Calculated properties

1. BiSbSe₄ in #2: r2SCANh (remark: doubtful: it includes the strain energy of another functional's geometry) ΔE_mix vs. C2/m SbSe₂ and C2/m BiSe₂ 1.060 meV/atom
2. Bi₃SbSe₈ in #1: DFT-LDA (remark: doubtful: it includes the strain energy of another functional's geometry) ΔE_mix vs. C2/m SbSe₂ and C2/m BiSe₂ 0.656 meV/atom